Calculated properties

PBEsol ΔSCF on r²SCAN geometries run on monoclinic ZrO2 (space group P21/c), Ge on Zr's site next to Si on Zr's site, charge -2, atom: Si with 4 O at 1.62 to 1.69 Å, part of the defect (remark: such values missed their lab check; the frozen core may make Si's shifts 10 to 20% too large) finished: core-level Si 2p binding-energy shift (relative to Si on Zr's site at charge 0) = -0.72 eV
RPBE at r²SCAN's lattice run on ZB GaAs, As on the Ga site paired with a B-on-Ga substitution (AsGa–BGa), charge +1, Cs symmetry, local vibrational mode: the 2nd highest of 3 finished: harmonic wavenumber (64-site cell, one k-point) = 503 cm-1
hybrid DFT (HSE06) run on O vacancy close to the interface of polar 4H-SiC surfaces with nitrided SiO2, 2.3 Å into the amorphous SiO2 from interface 1, the Si face, (0001), of 4H-SiC against nitrided SiO2, total charge +1, reaction: Si-H-Si → Si-Si + H on a nearby anion (remark: one path at one site in one model; a higher saddle may be missing; the products have a lower arrangement; not checked against measurements) finished: reverse barrier = 1.43 eV
hybrid DFT (HSE06) run on monoclinic HfO2 (space group P2_1/c), C-on-O substitution paired with a Ti-on-Hf substitution (CO–TiHf), charge +1, spin 1/2, on the O site with 3 Hf at a mean 2.08 Å, about C1 symmetry, nucleus: O with 3 Hf at 2.03 to 2.13 Å, 2.82 Å from the atom with the most spin (remark: this charge is never the stable one) finished: isotropic ¹⁷O hyperfine coupling a = -17.4 MHz, axial ¹⁷O hyperfine coupling b (A∥ = a + 2b) = -4.69 MHz, quadrupole coupling eQVzz/h of ¹⁷O = 0.89 MHz, field-gradient asymmetry η = 0.67, net spin on the atom (in its Voronoi cell) = 0.034 electrons, net s spin on the atom (in its PAW sphere) = 0.002 electrons
PBE0-D3(BJ)/SMD//B3LYP-D4 run on the aqueous cleavage of the Si-N bond of Si(NH2)F2-NHSiH3 (a cluster model of silicon nitride) by H2F3⁻, 3 further explicit waters, etchant at 1 mol/L, associative path (remark: this method missed its lab check; another path, with a much lower barrier, may be taken instead; ωB97M-V's Si-N barriers are far below those from measured etch rates) finished: Gibbs energy barrier at 25 °C (largest rise from the reactants or any minimum reached first) = 36.4 kJ/mol, log10 of the Eyring rate per bond in s⁻¹ (25 °C, 1 mol/L of etchant) = 6.4
PBEsol ΔSCF on HSE06 geometries run on bilayer of a-HfO2 on top of a-In3GaZn2O8, In atom (bonded to 5 O at 2.11 to 2.25 Å; 2.4 Å from the defect's centre; 0.1 Å into the amorphous In3GaZn2O8 from the interface) at an O vacancy (charge +2; 0.7 Å into the amorphous In3GaZn2O8 from the interface) in a stack (remark: atoms' shifts narrowly missed their lab check; one small model of the interface; not converged with the cell's size) finished: core-level In 3d binding-energy shift (relative to the mean line inside the amorphous In3GaZn2O8 without the defect) = 0.93 eV, initial-state part of the In 3d shift (relative to the mean line inside the amorphous In3GaZn2O8 without the defect) = 1.01 eV
optB88-vdW//rev-vdW-DF2 run on CH3CH2O on Cp-precovered Mo(110) (2.3 Cp/nm²), A = 1.75 nm² (remark: the same calculation in rev-vdW-DF2 missed its lab check on clean surfaces; the clean surface's cell may differ in width) finished: change in adsorption energy from the clean surface (positive if weaker) = 0.13 eV
rev-vdW-DF2 run on SiH3Cl adsorbed on Ni-terminated δ-Ni2Si(100) (axes b < a < c) precovered with 2.9 PF3 per nm², 1.05 nm² cell (remark: an adsorbed state may be short-lived; it may split as it lands) finished: shortest bond from adsorbate Si to surface Ni = 2.27 Å, shortest bond from adsorbate H to surface Ni = 1.54 Å, longest Si-H bond length within the adsorbate = 1.81 Å, Si-Cl bond length within the adsorbate = 2.08 Å
DLPNO-CCSD(T)/CBS//B3LYP-D4 plus ωB97M-V/SMD solvation with no outer waters run on aqueous-phase association [Ge(OH)4] + C6H6O3 ⇌ [Ge(C6H5O3)(OH)3(H2O)], ligand, in any protonation state: maltolate (remark: not checked against measurements, and ωB97M-V/SMD's mean absolute error on binding constants is 9.3 log units) finished: log10 of the equilibrium constant at 25 °C = -4.8
r²SCAN+rVV10 with PBEsol's Born charges and ε∞ run on 8-formula-unit perovskite SrHfO3 cell containing 1 In and 1 Ta in place of Hf atoms, lowest-energy configuration located, stress-free, space-group symmetry P-1, apc ≤ bpc ≤ cpc, clamped single domain at 0 K (remark: this method missed its lab check) finished: mean static permittivity = 28.8, static permittivity along a = 30.5, static permittivity along b = 29.5, static permittivity along c = 26.5
PBEsol on HSE06 geometries run on wurtzite ZnO, Ag-on-Zn substitution paired with a Zn vacancy (AgZn–VZn), charge -2, spin 1/2, about Cs symmetry, nucleus: Ag with 4 O at 1.97 to 2.39 Å, part of the defect and with the most spin (remark: transition-metal guests' couplings missed their lab check; the orbital term is left out, and may be large) finished: isotropic ¹⁰⁷Ag hyperfine coupling a = -163 MHz, axial ¹⁰⁷Ag hyperfine coupling b (A∥ = a + 2b) = -20.7 MHz
LAK on r²SCAN geometries run on Zn-doped AlP (F-43m, 6.25% of Al sites substituted, 1.5×10²¹ cm⁻³), periodically repeated neutral dopants, lattice constants fixed at the undoped r2SCAN values, no SOC (remark: the same calculation in HSE06 missed its lab check) finished: optical effective mass (undoped host with as many holes in rigid bands) = 0.692 m_e, unscreened plasma energy (undoped host with as many holes in rigid bands) = 1.74 eV
r²SCAN+rVV10 run on InGaZnO4 (amorphous, OH coverage 6.9 nm⁻²), reaction O-H* + SiMe3(NHSiMe3) → O-SiMe3* + SiMe3(NH2) (first ligand exchange), simulation cell of area 1.16 nm² (remark: this method missed its lab check on barriers; one patch of a glass that a learned potential made) finished: activation barrier (from the adsorbed state) = 1.13 eV, transition-state energy (relative to the separated reactants) = -0.23 eV, reverse barrier (from the adsorbed products) = 1.79 eV, overall barrier (largest rise from any state to a later one, desorption included) = 1.27 eV
r²SCAN-D4/SMD//B3LYP-D4 run on the aqueous oxidation of the Si-Si bond of SiH(OH)-Si on an edge of a ten-atom cage cut from silicon and capped with H, as on a (100) face (a cluster model of silicon) by peracetic acid with HF, 3 further explicit waters, etchant at 1 mol/L, its parts already together, an alternative to the lowest path found, multistep oxidation (remark: this method missed its lab check) finished: Gibbs energy barrier at 25 °C (largest rise from the reactants or any minimum reached first) = 53.4 kJ/mol
rev-vdW-DF2//r²SCAN+rVV10 run on OH-functionalized amorphous SiO2 at 4.1 OH/nm², etch step (*O)2SiF2 + Cl2(g) → (*O)SiClF2 + *OCl (Cl2 breaking the Si-O back bond; once the site has reacted with 1 HF), at the Si atom initially bonded to two F (1.57, 1.58 Å) and two O (1.60, 1.61 Å), 1.60 Å bond cleaved, 1.45 nm² surface cell (remark: not checked against measurements; one patch of a glass that a learned potential made; one site of one small amorphous model; the surface is metastable, as it has a lower form) finished: adsorption energy before reaction (negative if bound) = -0.46 eV, reaction energy (from the separated reactants to the product) = 1.10 eV, reaction energy (from the separated reactants to the product, at the best site found) = 0.93 eV
DFT (r2SCAN) run on Si_ad on Si-terminated C11b MoSi2(101), most stable bulk-truncated termination (remark: not checked against measurements; this ideal face wouldn't be stable in equilibrium) finished: Vineyard attempt frequency (along [010]) = 2.6 THz, magnitude of the saddle's imaginary frequency (along [010]) = 1.0 THz